Simulation summary

Task: estimate the r2SCAN on HSE06 geometries result for the titanium–oxygen complex (Ti_Ga–Oᵢ) in beta-Ga₂O₃ (C2/m) (S = 1/2 center of charge 0 and roughly C1 symmetry, on the Ga site coordinated by 6 O at 2.00 Å on average) (remark: this charge is never the stable one).
Answer: net spin on all the Ga atoms -0.01 electrons, net spin on all the O atoms 1.04 electrons and net spin on all the Ti atoms -0.02 electrons

Q: What does PBEsol on HSE06 geometries give for Rh on Ga's site in wurtzite GaN (P63mc) (charge 0, spin 1, about C3v symmetry)?
A: The net spin on all the Ga atoms is 0.13 electrons, the net spin on all the N atoms is 0.75 electrons and the net spin on all the Rh atoms is 1.13 electrons.